Calculated properties

Within HSE06, CaNi3Al2 [P6/mmm] (remark: without LO-TO splitting) is found to have an ω_max(Γ) of 379 cm-1.